{"formula": "baddeleyite-type hafnia", "case": "Ti–Zr defect pair (Ti_Hf–Zr_Hf), q = 0", "xc": "r2SCAN", "O Bader charge (one atom, 0.5 Å from the defect center) [e]": -1.23, "O Bader charge (one atom, 2.3 Å from the defect center) [e]": -1.29, "O Bader charge (one atom, 2.4 Å from the defect center) [e]": -1.32, "O Bader charge (one atom, 2.5 Å from the defect center) [e]": -1.29, "Hf Bader charge (one atom, 2.7 Å from the defect center) [e]": 2.65, "O Bader charge (one atom, 2.8 Å from the defect center) [e]": -1.22}
{"formula": "monoclinic ZrO2", "sg": "P21/c", "case": "Mg on Zr's site next to Ti on Zr's site, charge 0", "xc": "r2SCAN", "O Bader charge (one atom, 0.7 Å from the defect center) [e]": -1.21, "O Bader charge (one atom, 2.3 Å from the defect center) [e]": -1.25, "O QTAIM charge (single atom, 2.4 Å from the defect centre, lower-valued of 2 site types there) [e]": -1.39, "Bader charge on a single O atom at 2.4 Å from the defect centre, the higher of 2 distinct values there [e]": -1.23, "O Bader charge (one atom, 2.8 Å from the defect center) [e]": -0.75, "O Bader charge (one atom, 2.9 Å from the defect center) [e]": -1.38}